Calculated properties

| Formula | Method | Remark | Adsorption energy at the base of the step, with respect to an isolated atom (negative means binding) [eV] |
|---|---|---|---|
| single Rh adatom at a B-type step on Rh(111) | DFT-PBEsol | the same calculation in r2SCAN+rVV10 missed its lab check on metal adatoms | -6.023 |
| a single Al adatom at an A step (with a square microfacet) of Al(111) | r2SCAN+rVV10 | this method missed its lab check on metal adatoms | -3.634 |
| single Ir adatom at a type-A step edge (square microfacet) of Ru(0001) | DFT-PBEsol | the same calculation in r2SCAN+rVV10 missed its lab check on metal adatoms | -8.199 |
| a single Rh adatom at a close-packed step of Ir(100) | DFT-PBEsol | the same calculation in r2SCAN+rVV10 missed its lab check on metal adatoms | -6.787 |
| single platinum adatom at a close-packed step of Cu(100) | RPBE | the same calculation in r2SCAN+rVV10 missed its lab check on metal adatoms | -4.764 |
| single magnesium adatom at a close-packed step of Mo(110) | RPBE | the same calculation in r2SCAN+rVV10 missed its lab check on metal adatoms | -2.183 |